Calculated properties

Crystal & Space group & Case & Theory & Remark & Result & experimental value \\
\hline
Mg7ZnO8 & Cmmm & neutral Mg vacancy (site 3 of 3), 32-atom cell & mBJ & - & net spin moment of the cell 2 μB; largest spin moment on one atom 0.427 μB & - \\
tetragonal rutile tin dioxide & - & P_O, site fraction 1/16 & AM05 & - & net spin moment of the cell 0.926 μB; largest spin moment on one atom 0.351 μB & - \\
monoclinic Cu₃In₂AlO₆(100) surface & C2/m, no. 12 & 10.1 Å thin film & r2SCAN+rVV10 & - & calculated smallest direct gap 1.062 eV & - \\
trigonal TiPtS₄ & P3̄m1, no. 164 & - & PBE+D3(BJ) & - & lattice constant a 3.477 Å; lattice constant c 10.42 Å & - \\
3R-WS2 & R3m & sheet, 1 layer & r2SCAN+rVV10 & - & electron affinity 3.83 eV & - \\
chalcopyrite copper indium telluride(110) surface & - & 8.7 Å thin film & DFT-LDA & - & surface energy 0.46 J/m2 & - \\
TiPdSi2 & P21/m & (010) surface, 3.5 Å film & WC & - & density of states within about 0.2 eV of the Fermi level 0.812 states/eV per atom & - \\
hexagonal MnB₂ (manganese diboride) & P6/mmm, no. 191 & C_B, site fraction 1/16 & GGA-PBEsol & - & lattice constant a 2.960 Å; lattice constant c 2.937 Å; mean distance from the doped site to its 3 nearest neighbours 1.632 Å; change in volume per atom 0.076 % & - \\
hcp Zn & P63/mmc & - & GGA-PBEsol & - & density of states within about 0.4 eV of the Fermi level 0.207 states/eV per atom; Drude plasma energy (mean over directions) 9.260 eV; Drude plasma energy (in the basal plane) 8.616 eV; Drude plasma energy (along c) 10.43 eV; resistivity times mean free path, ρλ (mean over directions) 9.140 10⁻¹⁶ Ω m²; resistivity times mean free path, ρλ (in the basal plane) 10.19 10⁻¹⁶ Ω m² & plasma energy = 10 eV \\
HfZrGe2 & Pmmn & (100) surface, 6.0 Å film & GGA-PBE & - & work function 4.04 eV & - \\
NbRuCoAl & P4mm & - & GGA-PBE & doubtful: it includes the strain energy of another functional's geometry & energy of formation -0.37 eV/atom & - \\
IrCoGeSi & P21 & (001) surface, 9.5 Å film & GGA-PBE & - & work function 4.91 eV & - \\
cubic Laves phase HfZn₂ & - & W_Hf, site fraction 1/8 & DFT-LDA & - & density of states within about 0.4 eV of the Fermi level 0.853 states/eV per atom & - \\
Cd2ZnTe3 & C2 & - & GGA-PBEsol & - & mean electron mass 0.06 m_e & - \\
η2-AlCu & - & - & GGA-PBEsol & - & density of states within about 0.4 eV of the Fermi level 0.197 states/eV per atom & - \\
R8 germanium(112̄0) surface & R3̄, no. 148 & 12.3-Å-thick slab passivated with hydrogen & GGA-PBEsol & - & surface energy relative to the bulk and H2 molecules 0.497 J/m² & - \\
HfZrTi2O8 & P-4m2 & - & GGA-PBEsol & doubtful: it includes the strain energy of another functional's geometry & energy of mixing from HfZr3O8 and HfTi3O8 in the P-4m2 structure 28.10 meV/atom & - \\
trigonal Cd₃Se₂Te(112̄0) surface & P3m1, no. 156 & 6.6 Å thin film & GGA-PBE & - & calculated band gap 1.54 eV & - \\
orthorhombic ordered NiGe₀.₅Si₀.₅(100) surface & Pmn2₁, no. 31 & 10.1 Å thin film & GGA-PBE & - & density of states within about 0.2 eV of the Fermi level 0.378 states/eV per atom & - \\
trigonal FeCoSi & P3̄m1, no. 164 & Ga_Fe (site 2 of 2), doped with 25% gallium, biaxially strained by -1.2% in the ordered crystal's own (0001) plane & DFT-LDA & - & density of states within about 0.4 eV of the Fermi level 0.678 states/eV per atom; spin polarisation near the Fermi level -0.53 %; net spin moment of the cell 6.981 μB; largest spin moment on one atom 2.868 μB & - \\
orthorhombic SnHfGeSiO₈ & Imm2, no. 44 & - & r²SCAN & doubtful: it includes the strain energy of another functional's geometry & energy of mixing from SnGe2SiO8 and SnHf2SiO8 in the Imm2 structure 21.29 meV/atom & - \\
sphalerite zinc selenide(110) surface & - & 7.9 Å thin film & DFT-LDA & - & surface energy 0.52 J/m2 & surface energy = 0.6 J/m² ((110) face, fracture energy, fracture experiments) \\
tetragonal Ba₂SrPbSn₄O₁₂ & I4/mmm, no. 139 & - & GGA-PBE & - & volume 14.2 Å³/atom & - \\
CsCl-type ruthenium aluminide(110) surface & - & 10.6 Å thin film & revPBE & doubtful: it includes the strain energy of another functional's geometry & surface energy 2.16 J/m2 & - \\
bct Sn & I4/mmm & neutral Sn vacancy, 32-atom cell, from the pure elements & GGA-PBEsol & - & defect formation energy 0.33 eV & Sn (I41/amd): vacancy formation energy = 0.51 eV (single-vacancy assignment uncertain) \\
WMoTe4 & P-3m1 & - & rev-vdW-DF2 & - & calculated widest gap near the Fermi level 0.722 eV; calculated gap between filled and empty levels 0.722 eV & - \\
B1 lanthanum monoselenide(001) surface & - & 12.2 Å thin film & BLYP & - & work function 1.97 eV & - \\
rutile zinc fluoride & - & neutral V_F, 24-atom simulation cell, F-rich chemical potentials & GGA-PBE & - & defect formation energy 5.04 eV & - \\
hexagonal ordered TiSi₀.₅Ge₀.₅ & P6̄m2, no. 187 & - & optB88-vdW & - & mean Fermi velocity 3.189 10⁵ m/s & - \\
orthorhombic TiPtGe₂(100) surface & Pmn2₁, no. 31 & 7.4 Å thin film & GGA-PBE & doubtful: it includes the strain energy of another functional's geometry & surface energy 1.31 J/m2 & - \\
trigonal VMoN₂ & P3̄m1, no. 164 & - & DFT-LDA & - & volume 9.0 Å³/atom & - \\
tetragonal Nb₂Cr₂CN & P4mm, no. 99 & Ti_Cr (next to 1 C), site fraction 1/8 & GGA-PBEsol & - & density of states within about 0.4 eV of the Fermi level 0.497 states/eV per atom & - \\